Relaxed structures from a DFT study of Mo(CH2CHCH2)Cp(CO)2 adsorbed on Mo(321) precovered with 1.8 (Cp) per nm²

They can include metastable forms and reference structures, such as a clean host or a free molecule. Learned potentials proposed many of the starting structures, and made any amorphous part.

A slab (C15H15Mo99), relaxed in rev-vdW-DF2 with the first 45 atoms held:
129
Lattice="13.6343 0 0 -5.9991 12.2436 0 0 0 27.5" pbc="T T F"
Mo 0 0 6
Mo 2.363 1.36 6
Mo 4.727 2.721 6
Mo 7.09 4.081 6
Mo 9.453 5.442 6
Mo -1.818 6.802 6
Mo 0.545 8.162 6
Mo 2.909 9.523 6
Mo 5.272 10.883 6
Mo 9.271 0.291 6.841
Mo 11.635 1.652 6.841
Mo 0.364 3.012 6.841
Mo 2.727 4.373 6.841
Mo 5.09 5.733 6.841
Mo 7.453 7.093 6.841
Mo -3.818 8.454 6.841
Mo -1.454 9.814 6.841
Mo 0.909 11.175 6.841
Mo 4.908 0.583 7.683
Mo 7.272 1.943 7.683
Mo 9.635 3.304 7.683
Mo -1.636 4.664 7.683
Mo 0.727 6.025 7.683
Mo 3.09 7.385 7.683
Mo 5.454 8.745 7.683
Mo 7.817 10.106 7.683
Mo -3.454 11.466 7.683
Mo 0.545 0.875 8.525
Mo 2.909 2.235 8.525
Mo 5.272 3.595 8.525
Mo 7.635 4.956 8.525
Mo 9.998 6.316 8.525
Mo -1.272 7.677 8.525
Mo 1.091 9.037 8.525
Mo 3.454 10.397 8.525
Mo 5.817 11.758 8.525
Mo 9.817 1.166 9.366
Mo 12.18 2.526 9.366
Mo 0.909 3.887 9.366
Mo 3.272 5.247 9.366
Mo 5.636 6.608 9.366
Mo 7.999 7.968 9.366
Mo -3.272 9.328 9.366
Mo -0.909 10.689 9.366
Mo 1.454 12.049 9.366
Mo 3.087 0.119 10.22
Mo 5.455 1.479 10.218
Mo 7.821 2.833 10.219
Mo 10.185 4.201 10.218
Mo -1.09 5.562 10.218
Mo 1.273 6.913 10.228
Mo 3.638 8.271 10.221
Mo 6.002 9.637 10.216
Mo -5.264 11.004 10.211
Mo 8.209 5.848 11.034
Mo 4.018 11.285 11.031
Mo 12.39 0.413 11.076
Mo 1.107 1.782 11.089
Mo 3.482 3.142 11.07
Mo 5.841 4.502 11.07
Mo -3.064 7.223 11.074
Mo -0.716 8.578 11.078
Mo 1.665 9.935 11.068
Mo 8.014 0.686 11.876
Mo 10.365 2.049 11.866
Mo -0.91 3.424 11.899
Mo 1.455 4.783 11.886
Mo 3.799 6.137 11.923
Mo 6.193 7.488 11.865
Mo 8.549 8.857 11.864
Mo -2.713 10.249 11.915
Mo -0.348 11.597 11.889
Mo 6.57 10.49 12.732
Mo 3.662 0.985 12.784
Mo 6.043 2.333 12.771
Mo 8.377 3.718 12.754
Mo 10.734 5.059 12.75
Mo -0.513 6.415 12.787
Mo 1.815 7.786 12.77
Mo 4.227 9.136 12.772
Mo -4.738 11.884 12.802
Mo 1.62 2.655 13.458
Mo 3.979 3.963 13.463
Mo 6.326 5.344 13.451
Mo 8.704 6.754 13.53
Mo -0.215 9.427 13.465
Mo 2.136 10.772 13.459
Mo 4.526 12.165 13.517
Mo 12.855 1.237 13.591
Mo -2.582 8.049 13.572
Mo 6.22 0.165 14.239
Mo -0.36 4.272 14.218
Mo 4.429 6.997 14.232
Mo -2.147 11.104 14.223
Mo 8.555 1.468 14.298
Mo 10.896 2.938 14.263
Mo 6.769 8.287 14.314
Mo -4.546 9.766 14.276
Mo 1.974 5.581 14.456
C 11.658 0.284 15.595
C 9.856 7.123 15.605
C 10.172 0.352 15.791
C 8.371 7.208 15.809
H 10.38 6.206 15.883
H 6.196 11.618 15.875
C 12.205 1.603 15.958
C -3.218 8.436 15.961
C 9.876 1.76 16.209
H 1.387 8.028 16.171
C 8.089 8.625 16.219
H -0.397 1.739 16.291
H 7.884 6.38 16.334
C 3.034 6.489 16.277
C 1.681 6.99 16.293
H -2.178 8.581 16.266
H 3.691 11.762 16.311
C 11.134 2.455 16.421
H 3.943 7.123 16.41
C -4.271 9.306 16.424
C 2.982 5.067 16.52
C 0.812 5.882 16.506
H 3.839 4.408 16.637
H -0.272 5.943 16.613
C 1.613 4.702 16.652
H 8.997 2.021 16.816
H 7.226 8.885 16.848
H 1.246 3.701 16.872
H 11.262 3.325 17.068
H -4.125 10.174 17.067

A slab (C15H15Mo99), relaxed in rev-vdW-DF2 with the first 45 atoms held:
129
Lattice="13.6343 0 0 -5.9991 12.2436 0 0 0 27.5" pbc="T T F"
Mo 0 0 6
Mo 2.363 1.36 6
Mo 4.727 2.721 6
Mo 7.09 4.081 6
Mo 9.453 5.442 6
Mo -1.818 6.802 6
Mo 0.545 8.162 6
Mo 2.909 9.523 6
Mo 5.272 10.883 6
Mo 9.271 0.291 6.841
Mo 11.635 1.652 6.841
Mo 0.364 3.012 6.841
Mo 2.727 4.373 6.841
Mo 5.09 5.733 6.841
Mo 7.453 7.093 6.841
Mo -3.818 8.454 6.841
Mo -1.454 9.814 6.841
Mo 0.909 11.175 6.841
Mo 4.908 0.583 7.683
Mo 7.272 1.943 7.683
Mo 9.635 3.304 7.683
Mo -1.636 4.664 7.683
Mo 0.727 6.025 7.683
Mo 3.09 7.385 7.683
Mo 5.454 8.745 7.683
Mo 7.817 10.106 7.683
Mo -3.454 11.466 7.683
Mo 0.545 0.875 8.525
Mo 2.909 2.235 8.525
Mo 5.272 3.595 8.525
Mo 7.635 4.956 8.525
Mo 9.998 6.316 8.525
Mo -1.272 7.677 8.525
Mo 1.091 9.037 8.525
Mo 3.454 10.397 8.525
Mo 5.817 11.758 8.525
Mo 9.817 1.166 9.366
Mo 12.18 2.526 9.366
Mo 0.909 3.887 9.366
Mo 3.272 5.247 9.366
Mo 5.636 6.608 9.366
Mo 7.999 7.968 9.366
Mo -3.272 9.328 9.366
Mo -0.909 10.689 9.366
Mo 1.454 12.049 9.366
Mo 3.091 0.119 10.221
Mo 5.454 1.482 10.217
Mo 7.819 2.832 10.229
Mo 10.184 4.195 10.226
Mo -1.089 5.556 10.21
Mo 1.272 6.919 10.213
Mo 3.635 8.28 10.219
Mo 6.001 9.638 10.218
Mo -5.266 10.997 10.214
Mo 1.118 1.77 11.034
Mo 8.203 5.846 11.033
Mo 12.391 0.422 11.073
Mo 3.474 3.144 11.073
Mo 5.828 4.494 11.081
Mo -3.069 7.219 11.072
Mo -0.709 8.57 11.085
Mo 1.664 9.939 11.071
Mo 4.028 11.303 11.07
Mo 7.996 0.702 11.888
Mo 10.341 2.047 11.917
Mo -0.892 3.414 11.87
Mo 1.452 4.782 11.865
Mo 3.82 6.163 11.91
Mo 6.194 7.491 11.871
Mo 8.552 8.856 11.867
Mo -2.711 10.237 11.916
Mo -0.355 11.579 11.879
Mo 3.659 0.972 12.75
Mo 6.024 2.332 12.774
Mo 8.36 3.725 12.755
Mo 10.77 5.032 12.751
Mo -0.541 6.421 12.782
Mo 1.828 7.797 12.79
Mo 4.23 9.133 12.784
Mo 6.574 10.498 12.766
Mo -4.725 11.896 12.774
Mo 6.321 5.361 13.443
Mo 12.86 1.275 13.463
Mo 1.613 2.674 13.523
Mo 8.716 6.74 13.518
Mo -0.211 9.417 13.479
Mo 2.167 10.794 13.457
Mo 4.509 12.115 13.463
Mo 3.953 3.966 13.566
Mo -2.58 8.02 13.583
Mo 6.165 0.138 14.217
Mo 10.969 2.892 14.23
Mo 4.409 7.015 14.241
Mo -2.148 11.089 14.226
Mo -0.329 4.217 14.328
Mo 1.982 5.681 14.274
Mo 6.75 8.278 14.313
Mo -4.536 9.766 14.258
Mo 8.501 1.502 14.448
C 2.779 3.042 15.593
C 9.862 7.101 15.591
C 1.294 3.114 15.803
C 8.373 7.182 15.788
H 3.311 2.129 15.874
H 10.391 6.19 15.883
C 3.328 4.36 15.953
C -3.217 8.415 15.953
H 8.09 4.026 16.129
C 1 4.522 16.225
C 8.088 8.598 16.194
H 0.812 2.278 16.319
C 9.599 2.353 16.266
C 8.293 2.967 16.266
H 4.366 4.512 16.262
H 7.891 6.364 16.335
H -2.182 8.556 16.274
H 10.56 2.904 16.414
C 2.267 5.216 16.423
C -4.278 9.282 16.408
C 9.42 0.942 16.516
C 7.33 1.943 16.477
H 6.253 2.09 16.542
C 8.021 0.698 16.635
H 10.216 0.213 16.651
H 7.216 8.866 16.808
H 0.136 4.777 16.854
H 1.562 11.98 16.862
H -4.141 10.152 17.049
H 2.403 6.092 17.058

A slab (C15H15Mo99), relaxed in rev-vdW-DF2 with the first 45 atoms held:
129
Lattice="13.6343 0 0 -5.9991 12.2436 0 0 0 27.5" pbc="T T F"
Mo 0 0 6
Mo 2.363 1.36 6
Mo 4.727 2.721 6
Mo 7.09 4.081 6
Mo 9.453 5.442 6
Mo -1.818 6.802 6
Mo 0.545 8.162 6
Mo 2.909 9.523 6
Mo 5.272 10.883 6
Mo 9.271 0.291 6.841
Mo 11.635 1.652 6.841
Mo 0.364 3.012 6.841
Mo 2.727 4.373 6.841
Mo 5.09 5.733 6.841
Mo 7.453 7.093 6.841
Mo -3.818 8.454 6.841
Mo -1.454 9.814 6.841
Mo 0.909 11.175 6.841
Mo 4.908 0.583 7.683
Mo 7.272 1.943 7.683
Mo 9.635 3.304 7.683
Mo -1.636 4.664 7.683
Mo 0.727 6.025 7.683
Mo 3.09 7.385 7.683
Mo 5.454 8.745 7.683
Mo 7.817 10.106 7.683
Mo -3.454 11.466 7.683
Mo 0.545 0.875 8.525
Mo 2.909 2.235 8.525
Mo 5.272 3.595 8.525
Mo 7.635 4.956 8.525
Mo 9.998 6.316 8.525
Mo -1.272 7.677 8.525
Mo 1.091 9.037 8.525
Mo 3.454 10.397 8.525
Mo 5.817 11.758 8.525
Mo 9.817 1.166 9.366
Mo 12.18 2.526 9.366
Mo 0.909 3.887 9.366
Mo 3.272 5.247 9.366
Mo 5.636 6.608 9.366
Mo 7.999 7.968 9.366
Mo -3.272 9.328 9.366
Mo -0.909 10.689 9.366
Mo 1.454 12.049 9.366
Mo 3.093 0.109 10.222
Mo 5.457 1.475 10.216
Mo 7.825 2.842 10.21
Mo 10.177 4.201 10.22
Mo -1.09 5.56 10.218
Mo 1.276 6.915 10.219
Mo 3.641 8.283 10.218
Mo 6 9.643 10.218
Mo -5.271 10.994 10.228
Mo 3.473 3.123 11.03
Mo 1.665 9.93 11.034
Mo 12.373 0.416 11.078
Mo 1.12 1.773 11.068
Mo 5.846 4.494 11.076
Mo 8.197 5.863 11.089
Mo -3.063 7.223 11.07
Mo -0.704 8.583 11.07
Mo 4.026 11.305 11.074
Mo 8.003 0.694 11.864
Mo 10.376 2.087 11.915
Mo -0.893 3.434 11.889
Mo 1.469 4.768 11.876
Mo 3.821 6.13 11.866
Mo 6.179 7.506 11.9
Mo 8.545 8.865 11.887
Mo -2.746 10.218 11.923
Mo -0.351 11.569 11.865
Mo 6.024 2.327 12.732
Mo 3.682 0.974 12.771
Mo 8.351 3.722 12.802
Mo 10.751 5.066 12.784
Mo -0.501 6.414 12.771
Mo 1.834 7.799 12.754
Mo 4.19 9.141 12.751
Mo 6.576 10.496 12.787
Mo -4.728 11.869 12.769
Mo 12.875 1.265 13.464
Mo 1.591 2.611 13.458
Mo 3.981 4.003 13.517
Mo 8.711 6.736 13.458
Mo -2.568 8.043 13.463
Mo -0.219 9.424 13.453
Mo 2.161 10.836 13.531
Mo 6.31 5.317 13.592
Mo 4.508 12.131 13.572
Mo 10.944 2.942 14.223
Mo -0.324 4.246 14.24
Mo 6.729 8.351 14.217
Mo -2.111 11.069 14.233
Mo 6.224 0.123 14.314
Mo 8.542 1.606 14.275
Mo 2.01 5.55 14.298
Mo 4.352 7.018 14.264
Mo -4.573 9.666 14.456
C 5.113 4.361 15.594
C 3.313 11.211 15.606
C 3.627 4.432 15.79
C 1.827 11.293 15.81
H 5.648 3.451 15.874
H 3.838 10.295 15.889
C 9.869 0.282 15.963
C 5.662 5.679 15.959
C 7.541 0.466 16.218
C 3.333 5.84 16.209
H -4.973 12.18 16.166
H 10.908 0.429 16.268
H 3.143 3.599 16.308
H 6.694 5.812 16.293
C -3.468 10.502 16.284
H 1.342 10.465 16.336
C -4.772 11.119 16.295
C 8.814 1.15 16.424
C 4.593 6.533 16.422
H -2.505 11.049 16.428
C -3.646 9.088 16.52
C 7.9 10.095 16.499
H -2.851 8.358 16.647
C 8.588 8.847 16.642
H 6.823 10.247 16.57
H 6.677 0.726 16.847
H 2.454 6.102 16.814
H 8.13 7.886 16.876
H 8.957 2.02 17.066
H 4.721 7.403 17.067

A slab (C15H15Mo99), relaxed in rev-vdW-DF2 with the first 45 atoms held:
129
Lattice="13.6343 0 0 -5.9991 12.2436 0 0 0 27.5" pbc="T T F"
Mo 0 0 6
Mo 2.363 1.36 6
Mo 4.727 2.721 6
Mo 7.09 4.081 6
Mo 9.453 5.442 6
Mo -1.818 6.802 6
Mo 0.545 8.162 6
Mo 2.909 9.523 6
Mo 5.272 10.883 6
Mo 9.271 0.291 6.841
Mo 11.635 1.652 6.841
Mo 0.364 3.012 6.841
Mo 2.727 4.373 6.841
Mo 5.09 5.733 6.841
Mo 7.453 7.093 6.841
Mo -3.818 8.454 6.841
Mo -1.454 9.814 6.841
Mo 0.909 11.175 6.841
Mo 4.908 0.583 7.683
Mo 7.272 1.943 7.683
Mo 9.635 3.304 7.683
Mo -1.636 4.664 7.683
Mo 0.727 6.025 7.683
Mo 3.09 7.385 7.683
Mo 5.454 8.745 7.683
Mo 7.817 10.106 7.683
Mo -3.454 11.466 7.683
Mo 0.545 0.875 8.525
Mo 2.909 2.235 8.525
Mo 5.272 3.595 8.525
Mo 7.635 4.956 8.525
Mo 9.998 6.316 8.525
Mo -1.272 7.677 8.525
Mo 1.091 9.037 8.525
Mo 3.454 10.397 8.525
Mo 5.817 11.758 8.525
Mo 9.817 1.166 9.366
Mo 12.18 2.526 9.366
Mo 0.909 3.887 9.366
Mo 3.272 5.247 9.366
Mo 5.636 6.608 9.366
Mo 7.999 7.968 9.366
Mo -3.272 9.328 9.366
Mo -0.909 10.689 9.366
Mo 1.454 12.049 9.366
Mo 3.087 0.119 10.22
Mo 5.454 1.479 10.218
Mo 7.821 2.833 10.219
Mo 10.185 4.202 10.218
Mo -1.09 5.562 10.218
Mo 1.273 6.913 10.228
Mo 3.638 8.271 10.222
Mo 6.002 9.637 10.216
Mo -5.264 11.004 10.21
Mo 8.209 5.848 11.034
Mo 4.018 11.285 11.03
Mo 12.39 0.412 11.076
Mo 1.107 1.782 11.089
Mo 3.481 3.142 11.07
Mo 5.84 4.502 11.07
Mo -3.064 7.223 11.074
Mo -0.716 8.578 11.078
Mo 1.665 9.935 11.068
Mo 8.014 0.686 11.876
Mo 10.365 2.049 11.866
Mo -0.91 3.425 11.9
Mo 1.455 4.784 11.887
Mo 3.799 6.137 11.923
Mo 6.193 7.488 11.865
Mo 8.549 8.856 11.864
Mo -2.713 10.249 11.915
Mo -0.348 11.597 11.889
Mo 6.57 10.49 12.732
Mo 3.662 0.984 12.784
Mo 6.043 2.333 12.771
Mo 8.378 3.718 12.754
Mo 10.734 5.059 12.751
Mo -0.514 6.415 12.787
Mo 1.816 7.788 12.769
Mo 4.228 9.137 12.771
Mo -4.738 11.884 12.802
Mo 1.621 2.654 13.458
Mo 3.976 3.962 13.463
Mo 6.325 5.344 13.452
Mo 8.705 6.754 13.53
Mo -0.214 9.428 13.464
Mo 2.137 10.773 13.458
Mo 4.526 12.165 13.517
Mo 12.855 1.236 13.592
Mo -2.582 8.049 13.572
Mo 6.221 0.166 14.24
Mo -0.36 4.271 14.217
Mo 4.433 6.989 14.233
Mo -2.146 11.104 14.223
Mo 8.555 1.468 14.299
Mo 10.896 2.938 14.263
Mo 6.77 8.286 14.314
Mo -4.546 9.766 14.276
Mo 1.971 5.586 14.456
C 11.658 0.279 15.595
C 9.857 7.128 15.605
C 10.172 0.35 15.791
C 8.372 7.211 15.809
H 10.381 6.212 15.885
H 6.194 11.613 15.875
C 12.207 1.597 15.959
C -3.219 8.442 15.962
C 9.878 1.759 16.208
H 1.564 8.099 16.166
C 8.087 8.627 16.22
H -0.394 1.731 16.292
C 3.074 6.426 16.284
H 7.886 6.383 16.334
C 1.769 7.039 16.294
H -2.18 8.589 16.267
H 3.689 11.761 16.309
C 11.138 2.451 16.421
H 4.035 6.976 16.426
C -4.273 9.31 16.425
C 2.9 5.012 16.521
C 0.809 6.012 16.499
H 3.698 4.284 16.648
C 1.501 4.766 16.643
H -0.268 6.161 16.571
H 9 2.021 16.814
H 7.224 8.886 16.849
H 1.046 3.804 16.877
H 11.267 3.322 17.066
H -4.13 10.18 17.067

A slab (C25H25Mo100O2), relaxed in rev-vdW-DF2 with the first 45 atoms held:
152
Lattice="13.6343 0 0 -5.9991 12.2436 0 0 0 25" pbc="T T F"
Mo 0 0 6
Mo 2.363 1.36 6
Mo 4.727 2.721 6
Mo 7.09 4.081 6
Mo 9.453 5.442 6
Mo -1.818 6.802 6
Mo 0.545 8.162 6
Mo 2.909 9.523 6
Mo 5.272 10.883 6
Mo 9.271 0.291 6.841
Mo 11.635 1.652 6.841
Mo 0.364 3.012 6.841
Mo 2.727 4.373 6.841
Mo 5.09 5.733 6.841
Mo 7.453 7.093 6.841
Mo -3.818 8.454 6.841
Mo -1.454 9.814 6.841
Mo 0.909 11.175 6.841
Mo 4.908 0.583 7.683
Mo 7.272 1.943 7.683
Mo 9.635 3.304 7.683
Mo -1.636 4.664 7.683
Mo 0.727 6.025 7.683
Mo 3.09 7.385 7.683
Mo 5.454 8.745 7.683
Mo 7.817 10.106 7.683
Mo -3.454 11.466 7.683
Mo 0.545 0.875 8.525
Mo 2.909 2.235 8.525
Mo 5.272 3.595 8.525
Mo 7.635 4.956 8.525
Mo 9.998 6.316 8.525
Mo -1.272 7.677 8.525
Mo 1.091 9.037 8.525
Mo 3.454 10.397 8.525
Mo 5.817 11.758 8.525
Mo 9.817 1.166 9.366
Mo 12.18 2.526 9.366
Mo 0.909 3.887 9.366
Mo 3.272 5.247 9.366
Mo 5.636 6.608 9.366
Mo 7.999 7.968 9.366
Mo -3.272 9.328 9.366
Mo -0.909 10.689 9.366
Mo 1.454 12.049 9.366
Mo 3.079 0.116 10.229
Mo 5.45 1.481 10.211
Mo 7.809 2.838 10.207
Mo 10.173 4.185 10.216
Mo -1.086 5.546 10.197
Mo 1.277 6.92 10.207
Mo 3.64 8.284 10.207
Mo 6.014 9.64 10.223
Mo -5.269 11.001 10.233
Mo 3.459 3.146 11.045
Mo 8.181 5.848 11.037
Mo -3.094 7.196 11.007
Mo -0.699 8.584 11.039
Mo 1.65 9.937 11.041
Mo 12.389 0.401 11.092
Mo 1.107 1.769 11.076
Mo 5.839 4.494 11.079
Mo 4.039 11.302 11.074
Mo 8.003 0.697 11.856
Mo 10.347 2.057 11.857
Mo -0.895 3.39 11.864
Mo 1.465 4.777 11.909
Mo 3.814 6.137 11.859
Mo 6.2 7.492 11.886
Mo 8.561 8.87 11.949
Mo -2.727 10.237 11.883
Mo -0.351 11.558 11.881
Mo 3.709 1.039 12.735
Mo 6.024 2.355 12.737
Mo 10.752 5.044 12.709
Mo -0.505 6.401 12.677
Mo 4.185 9.157 12.729
Mo 8.371 3.721 12.777
Mo 1.815 7.813 12.76
Mo 6.572 10.486 12.807
Mo -4.647 11.876 12.885
Mo -2.476 8.074 13.428
Mo 12.826 1.323 13.495
Mo 1.672 2.579 13.538
Mo 2.17 10.865 13.529
Mo 3.955 4.069 13.552
Mo 6.324 5.337 13.57
Mo 8.726 6.675 13.57
Mo -0.152 9.447 13.553
Mo 4.506 12.146 13.58
Mo -2.162 11.104 14.247
Mo 6.237 0.235 14.264
Mo 8.574 1.621 14.282
Mo 10.927 2.941 14.272
Mo -0.421 4.367 14.327
Mo 1.949 5.661 14.342
Mo 4.35 7.077 14.252
Mo 6.573 8.407 14.284
Mo -4.493 9.449 14.457
C 0.909 0.739 15.028
H -1.788 6.112 14.952
C -4.309 11.676 15.277
H -0.169 0.661 15.386
C 8.683 7.616 15.45
C -1.928 8.853 15.355
C 5.08 4.432 15.615
O -0.954 9.691 15.638
C 3.275 11.212 15.631
C 1.695 1.792 15.716
C 3.611 4.604 15.845
H -4.964 10.933 15.822
C 1.793 11.293 15.808
H 5.572 3.501 15.908
C -1.374 5.595 15.894
C 5.71 5.727 15.924
H 3.803 10.294 15.895
C 9.829 0.279 15.999
H 0.44 6.792 15.999
O 7.76 8.501 15.974
H 1.236 2.708 16.107
C -1.933 4.237 16.092
H 10.58 4.248 16.059
C 0.089 5.746 16.099
C -3.116 12.071 16.082
C 7.496 0.461 16.212
H 6.771 5.835 16.171
Mo -3.019 7.414 16.203
H 10.863 0.421 16.317
C 2.847 1.22 16.285
C 3.407 6.022 16.26
H 1.276 10.46 16.294
C 8.766 1.146 16.442
H 3.079 3.815 16.377
C 4.71 6.646 16.411
H 6.621 0.719 16.827
H -2.631 11.4 16.799
H 3.572 1.763 16.895
H 2.584 6.337 16.906
H -1.584 3.7 16.989
H 0.468 5.27 17.019
H 4.914 7.521 17.03
H 8.896 2.019 17.082
H -4.061 9.678 17.905
C -3.613 8.696 18.029
H 8.232 7.351 18.109
C -2.216 8.41 18.149
H -1.406 9.133 18.094
C 9.311 7.463 18.151
C 10.26 6.419 18.322
C -2.074 7.011 18.328
H 10.037 5.361 18.426
H -1.132 6.479 18.43

A slab (C25H25Mo100O2), relaxed in rev-vdW-DF2 with the first 45 atoms held:
152
Lattice="13.6343 0 0 -5.9991 12.2436 0 0 0 25" pbc="T T F"
Mo 0 0 6
Mo 2.363 1.36 6
Mo 4.727 2.721 6
Mo 7.09 4.081 6
Mo 9.453 5.442 6
Mo -1.818 6.802 6
Mo 0.545 8.162 6
Mo 2.909 9.523 6
Mo 5.272 10.883 6
Mo 9.271 0.291 6.841
Mo 11.635 1.652 6.841
Mo 0.364 3.012 6.841
Mo 2.727 4.373 6.841
Mo 5.09 5.733 6.841
Mo 7.453 7.093 6.841
Mo -3.818 8.454 6.841
Mo -1.454 9.814 6.841
Mo 0.909 11.175 6.841
Mo 4.908 0.583 7.683
Mo 7.272 1.943 7.683
Mo 9.635 3.304 7.683
Mo -1.636 4.664 7.683
Mo 0.727 6.025 7.683
Mo 3.09 7.385 7.683
Mo 5.454 8.745 7.683
Mo 7.817 10.106 7.683
Mo -3.454 11.466 7.683
Mo 0.545 0.875 8.525
Mo 2.909 2.235 8.525
Mo 5.272 3.595 8.525
Mo 7.635 4.956 8.525
Mo 9.998 6.316 8.525
Mo -1.272 7.677 8.525
Mo 1.091 9.037 8.525
Mo 3.454 10.397 8.525
Mo 5.817 11.758 8.525
Mo 9.817 1.166 9.366
Mo 12.18 2.526 9.366
Mo 0.909 3.887 9.366
Mo 3.272 5.247 9.366
Mo 5.636 6.608 9.366
Mo 7.999 7.968 9.366
Mo -3.272 9.328 9.366
Mo -0.909 10.689 9.366
Mo 1.454 12.049 9.366
Mo 3.079 0.107 10.222
Mo 5.448 1.464 10.219
Mo 7.822 2.829 10.207
Mo 10.18 4.204 10.195
Mo -1.077 5.564 10.216
Mo 1.279 6.921 10.223
Mo 3.639 8.281 10.246
Mo 5.989 9.628 10.232
Mo -5.278 11.002 10.207
Mo 3.442 3.102 10.995
Mo 5.859 4.49 11.041
Mo 8.195 5.848 11.04
Mo 4.003 11.29 11.047
Mo 12.389 0.405 11.061
Mo 1.096 1.777 11.064
Mo -3.058 7.224 11.069
Mo -0.71 8.581 11.086
Mo 1.661 9.921 11.064
Mo 10.365 2.052 11.848
Mo 7.997 0.69 11.884
Mo -0.915 3.415 11.861
Mo 1.464 4.803 11.916
Mo 3.817 6.151 11.884
Mo 6.189 7.45 11.908
Mo 8.545 8.858 11.865
Mo -2.755 10.232 11.866
Mo -0.372 11.579 11.877
Mo 6.063 2.311 12.7
Mo 8.411 3.701 12.737
Mo 10.743 5.064 12.715
Mo 6.57 10.506 12.719
Mo 3.665 0.998 12.787
Mo -0.521 6.426 12.79
Mo 4.236 9.156 12.841
Mo -4.726 11.908 12.778
Mo 1.907 7.773 12.881
Mo 4.066 3.953 13.342
Mo -0.285 9.469 13.45
Mo 2.116 10.784 13.437
Mo 8.718 6.772 13.537
Mo 4.546 12.225 13.509
Mo 12.864 1.269 13.554
Mo 1.568 2.743 13.583
Mo 6.457 5.285 13.556
Mo -2.6 8.056 13.585
Mo -2.18 11.097 14.222
Mo 8.61 1.512 14.286
Mo 10.935 2.978 14.273
Mo -0.495 4.399 14.321
Mo 6.801 8.345 14.282
Mo -4.537 9.772 14.295
Mo 4.504 6.702 14.382
Mo 6.188 0.149 14.463
Mo 2.002 5.605 14.486
C 2.799 9.1 14.829
H 4.645 1.919 15.08
C 1.935 7.892 15.261
H 2.326 10.054 15.29
C 4.592 4.479 15.354
C 4.163 8.855 15.414
C 1.358 3.797 15.527
C 11.723 0.284 15.561
C 9.828 7.096 15.628
H 4.853 9.688 15.594
O 5.593 5.24 15.715
H 0.946 8.154 15.675
C 10.249 0.379 15.796
Mo 3.221 3.058 15.806
C 8.347 7.179 15.828
H 6.262 11.615 15.831
C 12.301 1.596 15.902
H 10.359 6.179 15.889
C 5.074 1.42 16.045
C -3.246 8.409 15.984
O 0.567 4.775 16.065
C 2.831 7.068 16.124
C 4.77 0.002 16.239
H -0.282 1.732 16.167
C 9.986 1.791 16.226
C 8.062 8.588 16.24
C 6.477 1.589 16.33
H 6.989 2.554 16.323
H 7.839 6.345 16.323
C 4.096 7.734 16.305
H -2.208 8.545 16.295
H 3.775 11.786 16.32
C 11.265 2.464 16.408
C -4.303 9.275 16.446
H -2.257 11.851 16.381
C -0.033 11.61 16.727
C 6.996 0.334 16.783
H 9.156 2.068 16.883
H 2.454 6.396 16.899
H 7.201 8.849 16.871
H 0.059 10.567 17.023
H 11.434 3.312 17.073
H 4.812 7.506 17.096
H -4.167 10.142 17.095
H 7.998 0.147 17.16
C 2.411 1.801 17.635
H 2.635 0.739 17.745
H 1.348 2.051 17.662
C 3.125 4.127 17.905
H 2.104 4.516 17.955
C 3.349 2.754 18.102
H 3.921 4.829 18.16
H 4.343 2.416 18.405
